First-principles data

formula & space group & functional & volume [Å³/atom] \\
\hline
monoclinic PdSBr & C2/m & r2SCAN+rVV10 & 22.8 \\
tetragonal Nb$_{2}$Au & I4/mcm & LDA & 17.6 \\
cubic BaNbS$_{3}$ & Pm$\bar{3}$m & HSE12s & 22.7 \\
monoclinic La$_{6}$In$_{3}$PSe$_{2}$ & C2/m & GGA-PBEsol & 30.2 \\